Computed values

When a tungsten-on-indium substitution complexed with an oxygen self-interstitial in bixbyite indium(III) oxide (charge +1, C1 symmetry, local vibrational mode: the highest of 5, mainly a stretch of W-O) is calculated with r²SCAN (remark: its lab check passed, but had no case like this), the harm. freq. is 854 cm^-1, the harmonic LVM frequency with the defect's ¹⁶O replaced by ¹⁸O is 829 cm^-1 and the harmonic wavenumber after ¹⁶O → ¹⁸O isotope substitution at an O site 2.39 Å from the defect O atom is 845 cm^-1.
When the band of the rock of CH2 bonded to C and N (mixed with the torsion of OH bonded to Si; C-C stretch of CH2 bonded to two C; the 2nd highest in wavenumber of 4 such; one mode per cell) at the reacting site after the step O-H* + SiMe3(NC4H8) → O-SiMe2(NC4H8)* + CH4 on (101)-oriented alpha-cristobalite SiO₂ with 4.9 Q3 Si-OH surface sites per nm² (cell area 1.6 nm²) is calculated with GGA-PBEsol (remark: not checked against measurements; the product may have lower forms; rough, from few k-points), the infrared intensity per cell, sum of the two in-plane polarizations is 20 km/mol.